First-principles data

With rev-vdW-DF2, we obtain for C5Ge3Si4Sn4 (space group P3m1, #156) a theoretical band gap of 0.00 eV.